1. Mo₃W₅ in P2, P = 16 GPa: r2SCAN meta-GGA cell volume per atom 15 A^3/atom